Simulation summary

Compound  Space group  System  Theory  Remark  Result
scandium dioxide (ScO2)  C2/m  (010)-oriented surface, d_slab = 8.4 Å  r2SCAN  -  CBM depth below vacuum 1.59 eV
Mg2Y3  P4/mmm  (110)-oriented surface, d_slab = 10.4 Å  PBEsol  -  work function φ 3.42 eV
VCrFeSi  F-43m  -  PBEsol  without LO-TO splitting  highest Γ-point phonon frequency 366 1/cm
Ti2BN  Cmcm  neutral B on the N site, 32-atom supercell, elemental reference states  r2SCAN  -  defect formation enthalpy ΔH_f 2.70 eV
CuBSSe  I212121  neutral missing Cu atom, 32-atom supercell, elemental reference states  PBEsol  -  defect formation enthalpy ΔH_f 0.37 eV
LaAuGe  P-6m2  As substituting for Ge, 1 in 12  PBEsol  -  N(E) within ~0.4 eV of E_F 0.638 states/eV per atom
Cr2SbTe6  P-31m  (11-20)-oriented surface, d_slab = 3.5 Å  PBEsol  not the ground state  N(E) within ~0.2 eV of E_F 0.388 states/eV per atom; highest spin magnetic moment among all atomic sites 3.446 μB
Rb2NaMnF6  -  (100)-oriented film, approximately 12 Å thick  HSE06  -  total magnetic moment per atom 0.40 μ_B/atom
Y4RuIr2  R-3m  (0001)-oriented surface, d_slab = 15.5 Å  HSE06  -  calculated band gap 0.00 eV
cesium tin fluoride (CsSnF3)  Pnma  neutral missing Cs atom, 40-atom supercell, elemental reference states  SevenNet-0 (machine-learned potential)  -  defect formation enthalpy ΔH_f 3.16 eV
La2Sc2Sb2P  I4/mmm  (100)-oriented surface, d_slab = 9.6 Å  r2SCAN+SOC  -  N(E) within ~0.2 eV of E_F 1.128 states/eV per atom
Mg3Hf2TaN6  C2/m  neutral Mg on the Hf site, periodic cell with 36 atoms  MS1  -  N(E) within ~0.4 eV of E_F 0.091 states/eV per atom